DFT results

## amorphous HfO2 with 6.7 OH groups/nm², surface Hf atom (bonded to 6 O, and to N of the adsorbate; 3.2 Å below the adsorbate-free surface's top heavy atom) beside intact adsorbed imidazole, adsorption density 0.84 nm⁻²
r2SCAN on r2SCAN+rVV10 geometries results
remark: one small patch, and a learned potential made the glass
ground-state q_Bader(Hf): 2.63 e
final-state partial charge on Hf from Bader analysis, including the charge of the core hole: 2.77 e